DFT results

When an N vacancy near the interface of Si3N4 on GaN(1-100) (1.6 Å into the GaN from interface 2, at a site bonded to 4 Ga) is calculated with TASK (remark: one site in one model; one charge is only metastable; the same calculation in HSE06 missed its lab check), the -1/-2 trap level above the GaN valence band edge is 3.85 eV.
We ran hybrid DFT (HSE06) on a near-interface Ga dangling bond (three N neighbours) with an extra Cl, SiO2 on polar-face GaN (0.6 Å into the GaN from its (0001) gallium-face interface with SiO2 (interface 1)) (remark: one site in one model; one charge is only metastable; a lower structure may be missing; the passivant doesn't stay bonded at the defect; the defect moves or rebonds away from this site; its depth differs with its charge; this method missed its lab check) and found that its -1/-2 trap level above the GaN valence band edge is 4.23 eV.